DFT results

When a (100) film of LaAuGaAl2 (~9 Å thick ({100} of the parent tetragonal lattice), outermost Al replaced by Sn) is calculated with GGA-PBEsol, the work function is 4.11 eV.

We ran r2SCAN+D3(BJ)-ATM+SOC on the point defect Sn(Al) (site 1 of 3) in ordered Ga0.5Al0.5P0.5Sb0.5 in Pm (1-in-12 replacement) and found that its calculated gap between filled and empty levels is 0.000 eV.

When the point defect Te(Hg)^{×} in RbHg2InTe4 in I222 (32-atom supercell, elemental reference states) is calculated with HSE (remark: doubtful: it includes the strain energy of another functional's geometry), the formation energy is 1.21 eV.

We ran MACE-MPA-0+D3(BJ) (machine-learned potential) on a sheet of InGa2TeSe2 in Cm (2-layer stack) and found that its cleavage energy is 0.32 J/m2.